First-principles data

1. trigonal PbGe₁₂Si₃ in P3m1: BEEF-vdW formation energy per atom 0.10 eV per atom
2. cubic Al₄MgY in F4̄3m: WC formation energy per atom -0.26 eV per atom
3. rhombohedral ordered Mg₀.₂Cd₀.₂Zn₀.₆S in R3m: PBEsol formation energy per atom -0.89 eV per atom
4. SrPt2Cu3 in P6/mmm: HSE06 formation energy per atom -0.40 eV per atom
5. trigonal HgCd₂SSe₂ in P3m1: PBEsol formation energy per atom -0.46 eV per atom
6. tetragonal Y₂Sc₂CSn₂ in I4/mmm: r2SCAN formation energy per atom -1.00 eV per atom
7. trigonal NbZrS₃Te in P3m1: vdW-DF2 formation energy per atom -1.17 eV per atom
8. hexagonal dicobalt silicide in P6̄2m: HSE06 formation energy per atom -0.28 eV per atom [experiment: Co2Si (Co2Si type, orthorhombic, Pnma): formation enthalpy = -27.6 kcal/mol]
9. InZrTe in P4/nmm: mBEEF formation energy per atom -0.36 eV per atom
10. monoclinic ordered Sn₀.₅Ge₀.₂₅Si₀.₂₅ in C2: MS0 formation energy per atom 0.10 eV per atom
11. orthorhombic Pt₃Si₂ in Cmcm: WC (remark: doubtful: it includes the strain energy of another functional's geometry) formation energy per atom -0.68 eV per atom
12. tetragonal WCo₂Si₃ in P4̄m2: optB86b-vdW formation energy per atom -0.35 eV per atom
13. rhombohedral ordered Mg₀.₅Zn₀.₅Al₂O₄ in R3m: SCAN+rVV10 (remark: doubtful: it includes the strain energy of another functional's geometry) formation energy per atom -3.17 eV per atom
14. orthorhombic In₂H₂I₃Br in Fmm2: MS1 formation energy per atom -0.28 eV per atom
15. AgIn2 in P4/nmm: r2SCAN formation energy per atom 0.00 eV per atom
16. rhombohedral Al₅Ga₂As₂Sb₅ in R3m: HSE06 formation energy per atom -0.34 eV per atom
17. tetragonal InTlCuAgTe₄ in I4̄: WC (remark: doubtful: it includes the strain energy of another functional's geometry) formation energy per atom -0.12 eV per atom
18. trigonal TiSi₂Se₆ in P3̄1m: LDA formation energy per atom -0.47 eV per atom
19. AgIrS2 in R-3m: r2SCAN formation energy per atom -0.28 eV per atom
20. Cr3Si-type RhNb₃: vdW-DF2 (remark: doubtful: it includes the strain energy of another functional's geometry) formation energy per atom -0.19 eV per atom
21. cubic SnAu₄In₃ in Im3̄m: rev-vdW-DF2 (remark: doubtful: it includes the strain energy of another functional's geometry) formation energy per atom -0.05 eV per atom
22. rhombohedral Au₂Pt₃ in R3̄m: LDA (remark: doubtful: it includes the strain energy of another functional's geometry) formation energy per atom 0.07 eV per atom
23. cubic SnAgZr in F4̄3m: HSE06 formation energy per atom -0.09 eV per atom
24. NaLiZnS2 in P3m1: MACE-MPA-0 (machine-learned potential) formation energy per atom -1.08 eV per atom